Calculated properties

* HfN (space group Fm3̄m), Cd in solid solution, element-rich limits at μi = μi(pure element) or where a vacancy formation energy reaches zero, other compounds neglected: r²SCAN (remark: this method missed its lab check) activation energy for Hf-vacancy-mediated diffusion at equilibrium under Hf-rich conditions, referenced to the most stable site 5.21 eV, equilibrium activation energy for diffusion by the N vacancy mechanism, relative to its most stable site (Hf-rich limit) 6.34 eV, equilibrium activation energy for diffusion by the Hf vacancy mechanism, relative to its most stable site (N-rich limit) 4.32 eV, activation energy for N-vacancy-mediated diffusion at equilibrium under N-rich conditions, referenced to the most stable site 9.00 eV